Computed values

Compound; Symmetry; Functional; Result
monoclinic Bi4YS7; Cm, no. 8; r2SCAN+rVV10; "shear elastic modulus 14.0 GPa; modulus of elasticity 37.9 GPa; transverse contraction ratio 0.36; ρ_calc 6.21 g cm⁻³; hydrostatic bulk modulus 43.1 GPa; A_U 0.72"
monoclinic TiHfC; C2/m, no. 12; r²SCAN; "shear elastic modulus 66.0 GPa; modulus of elasticity 171 GPa; transverse contraction ratio 0.29; ρ_calc 8.82 g cm⁻³; hydrostatic bulk modulus 136 GPa; A_U 3.3"
monoclinic ThAg2K2Te4; C2/m, no. 12; r2SCAN+rVV10; "NN Ag–Te separation 2.83 angstrom; NN Th–Te separation 3.13 angstrom; NN K–Te separation 3.49 angstrom"
tetragonal RhNi2Ta2; P4/mbm, no. 127; r²SCAN; "Ta-site V_zz -7.88 ×10²¹ V/m²; η of the EFG at Ta 0.50; Ta quadrupolar coupling magnitude 604 MHz; position of the highest-frequency peak in the tantalum NQR spectrum 126 MHz; Ni-site V_zz 7.12 ×10²¹ V/m²; η of the EFG at Ni 0.24"